Simulation summary

compound; case; theory; remark; 300 °C reverse rate constant per site at unit coverages, log10(k/s⁻¹)
reaction MoH2Cp2* + O* → MoH2(cyclo[CCHCHCHCH])(Cp)* + OH* on Mo(110); -; harmonic transition-state theory on r²SCAN+rVV10//rev-vdW-DF2; the same calculation in rev-vdW-DF2 missed its lab check on barriers; -0.1
reaction Ru(EtCp)(dmpd)* + O* → Ru(CH3C(CH)CHC(CH2)CH3)(EtCp)* + OH* on Ru(10-15); dmpd: 2,4-dimethylpentadienyl; harmonic transition-state theory on rev-vdW-DF2; this method missed its lab check on barriers; 2.2